Simulation summary

tetragonal P42/nmc Hf₀.₅Zr₀.₅O₂ with Ca substituting 6.25% of the cation sites and charge-compensating vacancies on 3.12% of the O sites (clamped to the polar phase's (111) plane at 0% biaxial strain, in its own lowest orientation, one quasi-random Hf15Zr15Ca2O62 cell) was studied in r²SCAN+rVV10 (remark: the tetragonal cell is distorted, and is tetragonal only on average), where its average bond distance of Zr to its bonded neighbors equals 2.161 Å.

Within r²SCAN+rVV10, monoclinic ZrO₂, space group P21/c, doped with magnesium (6.25% of cation sites) and containing 3.12% compensating oxygen vacancies (clamped to the polar phase's (111) plane at +2% biaxial strain, in its own lowest orientation, one quasi-random Zr30Mg2O62 cell) is found to have an average bond distance of Zr to its bonded neighbors of 2.134 Å.

lanthanum- and potassium-codoped perovskite SrZrO₃, 1 La and 1 K for Sr per 8 formula units (lowest arrangement found, stress-free, space group Pm) was studied in r²SCAN+rVV10 (remark: not checked against measurements), where its average length of the bonds to zirconium equals 2.097 Å, its shortest Zr–ligand distance equals 2.059 Å, its effective coordination number of Zr equals 6, its maximum Zr displacement from the ideal position equals 0.05 Å and its maximum O displacement from the ideal position equals 0.54 Å.